DFT results

At the ωB97X-D3(BJ) level, gaseous Si(iBu)Cl3⁻ (doublet, anion of: trichloro(isobutyl)silane) shows a Hirshfeld charge on Si of 0.17 e, a Hirshfeld charge on the isobutyl ligand of -0.24 e, an algebraically smallest Hirshfeld charge of an individual chlorine atom of -0.34 e, a max. Hirshfeld charge on one Cl atom of -0.24 e, an unpaired spin population on silicon from Hirshfeld analysis of 0.54 and a Hirshfeld spin population on the isobutyl ligand of 0.06.
At the ωB97X-D3(BJ) level, gaseous SiO(OH)2⁻ (doublet, anion of: dihydroxooxosilicon) shows a Hirshfeld charge on Si of 0.12 e, a charge from Hirshfeld population analysis on the lone O bound to the central Si of -0.64 e, a Hirshfeld group charge of each hydroxido ligand of -0.25 e, an unpaired spin population on silicon from Hirshfeld analysis of 0.69, a Hirshfeld spin density on the terminal O of the central Si atom of 0.12 and a spin population on each coordinated hydroxide from Hirshfeld analysis of 0.09.
According to ωB97X-D3(BJ), gaseous SiMeI⁺ (doublet, cation of: iodo(methyl)silicon) has a Hirshfeld charge on Si of 0.58 e, a Hirshfeld charge on the CH₃ ligand of 0.15 e, a Hirshfeld charge on I of 0.28 e, an unpaired spin population on silicon from Hirshfeld analysis of 0.64, a Hirshfeld spin population ρs(CH₃) of 0.16 and an unpaired spin population on iodine from Hirshfeld analysis of 0.20.
At the ωB97X-D3(BJ) level, gaseous SiH2(NEt2)2 (name: bis(diethylamino)silane (BDEAS)) shows a Hirshfeld charge on Si of 0.37 e, a Hirshfeld charge on each terminal H atom bonded to the central Si of -0.09 e and a Hirshfeld charge on each diethylamido ligand of -0.09 e.
According to ωB97X-D3(BJ), gaseous SiMe3(NCO) (name: (isocyanato)trimethylsilane) has a Hirshfeld charge on Si of 0.46 e, a Hirshfeld group charge of each methyl ligand of -0.07 e and a Hirshfeld charge on the isocyanato ligand of -0.24 e.
At the ωB97X-D3(BJ) level, gaseous SiCl2 (name: silicon dichloride) shows a Hirshfeld charge on Si of 0.27 e and a charge on each chlorine atom by Hirshfeld partitioning of -0.14 e.
According to ωB97X-D3(BJ), gaseous SiCl(NHMe)⁻ (doublet, anion of: chloro(methylamido)silicon) has a Hirshfeld charge on Si of -0.27 e, a Hirshfeld charge on Cl of -0.41 e, a Hirshfeld charge on the methylamido ligand of -0.32 e, an unpaired spin population on silicon from Hirshfeld analysis of 0.81, an unpaired spin population on chlorine from Hirshfeld analysis of 0.07 and a Hirshfeld spin population on the methylamido ligand of 0.12.
At the ωB97X-D3(BJ) level, gaseous SiH2(tBu)⁺ (singlet, cation of: (tert-butyl)dihydridosilicon) shows a Hirshfeld charge on Si of 0.59 e, a Hirshfeld charge on each terminal H atom bonded to the central Si of 0.00 e and a Hirshfeld charge of the tBu ligand of 0.42 e.
According to ωB97X-D3(BJ), gaseous Si(allyl)H3 (name: (allyl)silane) has a Hirshfeld charge on Si of 0.31 e, a total Hirshfeld charge of the allyl fragment of -0.09 e and a Hirshfeld charge on each terminal H atom bonded to the central Si of -0.07 e.
At the ωB97X-D3(BJ) level, gaseous SiOClBr⁺ (doublet, cation of: bromochlorooxosilicon) shows a Hirshfeld charge on Si of 0.67 e, a Hirshfeld charge on O of -0.05 e, a Hirshfeld charge on Cl of 0.15 e, a Hirshfeld charge on Br of 0.24 e, an unpaired spin population on silicon from Hirshfeld analysis of 0.04 and an unpaired spin population on oxygen from Hirshfeld analysis of 0.89.
At the ωB97X-D3(BJ) level, gaseous SiH2Br⁻ (singlet, anion of: bromosilyl radical) shows a Hirshfeld charge on Si of -0.28 e, a charge on each hydrogen atom by Hirshfeld partitioning of -0.16 e and a Hirshfeld charge on Br of -0.41 e.
According to ωB97X-D3(BJ), gaseous Si(NMe2)3(OH) (name: tris(dimethylamino)(hydroxy)silane) has a Hirshfeld charge on Si of 0.48 e, a q_Hirshfeld per NMe2 ligand of -0.12 e and a Hirshfeld charge on the OH ligand of -0.15 e.
According to ωB97X-D3(BJ), gaseous SiF4⁻ (doublet, anion of: silicon tetrafluoride) (remark: the ion is at best metastable) has a Hirshfeld charge on Si of 0.20 e, an algebraically smallest Hirshfeld charge of an individual fluorine atom of -0.32 e, a max. Hirshfeld charge on one F atom of -0.28 e, an unpaired spin population on silicon from Hirshfeld analysis of 0.71, a lowest spin population on an individual fluorine atom from Hirshfeld analysis of 0.03 and a highest Hirshfeld-partitioned spin population at a single F center of 0.11.
At the ωB97X-D3(BJ) level, gaseous SiEt(OMe)2 (name: ethyldimethoxosilicon) shows a Hirshfeld charge on Si of 0.35 e, a Hirshfeld charge on the ethyl group of -0.06 e, a least positive Hirshfeld partial charge on a methoxide ligand of -0.15 e, a max q_Hirshfeld(OMe ligand) of -0.14 e, an unpaired spin population on silicon from Hirshfeld analysis of 0.69 and a Hirshfeld spin population on the ethyl ligand of 0.12.
According to ωB97X-D3(BJ), gaseous Si(OMe)2(OiPr) (name: isopropoxodimethoxosilicon) has a Hirshfeld charge on Si of 0.40 e, a net Hirshfeld charge per methoxo group of -0.14 e, a Hirshfeld charge of the isopropoxy group of -0.12 e, an unpaired spin population on silicon from Hirshfeld analysis of 0.70, a Hirshfeld spin population of each OMe group of 0.1 and an integrated Hirshfeld spin density on the isopropoxy group of 0.10.
According to ωB97X-D3(BJ), gaseous Si(nPr)Cl3⁻ (doublet, anion of: trichloro(propyl)silane) has a Hirshfeld charge on Si of 0.17 e, a Hirshfeld charge on the propyl ligand of -0.22 e, an algebraically smallest Hirshfeld charge of an individual chlorine atom of -0.35 e, a max. Hirshfeld charge on one Cl atom of -0.24 e, an unpaired spin population on silicon from Hirshfeld analysis of 0.55 and a Hirshfeld spin population on the propyl ligand of 0.05.
At the ωB97X-D3(BJ) level, gaseous SiH2(NsBu2)⁻ (singlet, anion of: (di-sec-butylamido)dihydridosilicon) shows a Hirshfeld charge on Si of -0.19 e, a Hirshfeld charge on each terminal H atom bonded to the central Si of -0.15 e and a Hirshfeld charge on the di-sec-butylamido ligand of -0.51 e.
According to ωB97X-D3(BJ), gaseous SiO⁺ (doublet, cation of: silicon monoxide) has a Hirshfeld charge on Si of 1.13 e, a Hirshfeld charge on O of -0.13 e, an unpaired spin population on silicon from Hirshfeld analysis of 0.46 and an unpaired spin population on oxygen from Hirshfeld analysis of 0.54.
At the ωB97X-D3(BJ) level, gaseous SiMeCl2⁺ (singlet, cation of: dichloro(methyl)silicon) shows a Hirshfeld charge on Si of 0.65 e, a Hirshfeld charge on the CH₃ ligand of 0.15 e and a charge on each chlorine atom by Hirshfeld partitioning of 0.10 e.
According to ωB97X-D3(BJ), gaseous SiBr(OMe)2⁻ (singlet, anion of: bromodimethoxosilicon) has a Hirshfeld charge on Si of 0.05 e, a Hirshfeld charge on Br of -0.43 e and a net Hirshfeld charge per methoxo group of -0.31 e.
At the ωB97X-D3(BJ) level, gaseous SiCl3(NHMe)⁻ (doublet, anion of: trichloro(methylamino)silane) shows a Hirshfeld charge on Si of 0.19 e, an algebraically smallest Hirshfeld charge of an individual chlorine atom of -0.36 e, a max. Hirshfeld charge on one Cl atom of -0.26 e, a Hirshfeld charge on the methylamido ligand of -0.24 e, an unpaired spin population on silicon from Hirshfeld analysis of 0.55 and a lowest spin population on an individual chlorine atom from Hirshfeld analysis of 0.07.
At the ωB97X-D3(BJ) level, gaseous SiMe2(OMe)2 (name: dimethoxydimethylsilane) shows a Hirshfeld charge on Si of 0.47 e, a Hirshfeld group charge of each methyl ligand of -0.08 e and a net Hirshfeld charge per methoxo group of -0.16 e.
According to ωB97X-D3(BJ), gaseous Si(nPr)⁺ (singlet, cation of: propylsilicon) has a Hirshfeld charge on Si of 0.65 e and a Hirshfeld charge on the propyl ligand of 0.35 e.
At the ωB97X-D3(BJ) level, gaseous SiHCl⁻ (doublet, anion of: chlorosilylene) shows a Hirshfeld charge on Si of -0.44 e, a Hirshfeld charge on H of -0.17 e, a Hirshfeld charge on Cl of -0.39 e, an unpaired spin population on silicon from Hirshfeld analysis of 0.88, an unpaired spin population on hydrogen from Hirshfeld analysis of 0.04 and an unpaired spin population on chlorine from Hirshfeld analysis of 0.08.